Calculated properties

cleavage of free In(OAc)2⁺ into In(OAc) and OAc with the charge remaining on In(OAc) | ωB97M-V//ωB97X-D3(BJ) (remark: not checked against measurements) | E_diss at 0 K: 4.09 eV
V + NH2⁻ dissociation channel of gaseous V(NH2)⁻ | ωB97M-V//ωB97X-D3(BJ) (remark: not checked against measurements; a ground state's spin is unsure) | E_diss at 0 K: 3.27 eV
gas-phase dissociation ZrF4(PMe3)⁻ → ZrF3(PMe3)⁻ + F | ωB97M-V//ωB97X-D3(BJ) (remark: not checked against measurements; a ground state's spin is unsure; the ion is at best metastable; a dipole-bound anion wouldn't show in this basis) | E_diss at 0 K: 6.40 eV
gas-phase dissociation AcOtBu⁺ → tBu + OAc⁺ (rearranged), parent molecule: tert-butyl acetate | ωB97M-V//ωB97X-D3(BJ) (remark: not checked against measurements) | E_diss at 0 K: 1.89 eV
the gas-phase dissociation InHMeCl⁻ → InHMe + Cl⁻ | ωB97M-V//ωB97X-D3(BJ) (remark: not checked against measurements) | E_diss at 0 K: 1.63 eV
gas-phase dissociation ZnEt(OEt)⁻ → ZnEt + OEt⁻ | ωB97M-V//ωB97X-D3(BJ) (remark: not checked against measurements; the ion is at best metastable) | E_diss at 0 K: 1.95 eV
removal of one neutral SiH3O fragment from the free SiCl3(OSiH3)⁻ ion to leave SiCl3⁻ | ωB97M-V//ωB97X-D3(BJ) (remark: not checked against measurements) | E_diss at 0 K: 3.22 eV
gas-phase dissociation Ta(tBu)Cl4⁻ → TaCl4 + tBu⁻ | ωB97M-V//ωB97X-D3(BJ) (remark: not checked against measurements) | E_diss at 0 K: 4.32 eV
gas-phase dissociation RhCp(CO)(PH3)⁺ → Rh(CO)(PH3)⁺ + Cp | ωB97M-V//ωB97X-D3(BJ) (remark: not checked against measurements; a ground state's spin is unsure) | E_diss at 0 K: 3.82 eV
gas-phase dissociation ScMe2(OH)⁻ → ScMe2 + OH⁻ | ωB97M-V//ωB97X-D3(BJ) (remark: not checked against measurements) | E_diss at 0 K: 4.22 eV
gas-phase elimination of the OH⁻ anion from S(OH)2⁻ to leave S(OH) | ωB97M-V//ωB97X-D3(BJ) (remark: not checked against measurements; the ion is at best metastable) | E_diss at 0 K: 1.41 eV
gas-phase dissociation W(NtBu)(NMe2)2⁺ → W(NtBu)(NMe2) + NMe2⁺ | ωB97M-V//ωB97X-D3(BJ) (remark: not checked against measurements; a ground state's spin is unsure; the ion is taken intact, though it has a lower isomer) | E_diss at 0 K: 7.17 eV